Computed values

Task: estimate the HSE06 (relaxed in HSE06) result for N on O's site in amorphous InGaZnO4 of low density (5.24 g/cm³) (at an O site originally bonded to Ga at 1.83 Å, Zn at 1.98 Å, In at 2.05 Å) (remark: a learned potential made the glass; not checked against measurements, and a related check on crystals missed; the RPA puts such levels lower in energy; one site in one model).
Answer: transition level below conduction band (+1/-1) 1.47 eV

Task: estimate the transition-state theory on r2SCAN+rVV10 result for Mo(C6H6)2 adsorbed on a full inhibitor layer of (dimethylamino)trimethylsilane (bound by SiMe3(NMe2) + H* → SiC3H9* + C2H7N; 2.8 per nm²), less one molecule per cell, on amorphous SiO2 with 4.1 OH per nm² (1.45 nm² cell) (remark: not checked against measurements; a structure isn't fully relaxed; one patch of a glass that a learned potential made; the slab has a lower form; with estimated vibrations).
Answer: Arrhenius activation energy of molecular desorption (250 °C) 0.60 eV, log10 of the prefactor of molecular desorption in s⁻¹ (250 °C) 16.4, log10 of the rate constant of molecular desorption in s⁻¹ (150 °C) 9.3, log10 of the rate constant of molecular desorption in s⁻¹ (250 °C) 10.7 and log10 of the rate constant of molecular desorption in s⁻¹ (350 °C) 11.6